Simulation summary

SOGGA run on Ni6CuAgSnPb11 in Pm (remark: doubtful: it includes the strain energy of another functional's geometry) finished: mixing enthalpy with respect to Pm Ni6Cu2SnPb11 and Pm Ni6Ag2SnPb11 = 2.659 meV atom⁻¹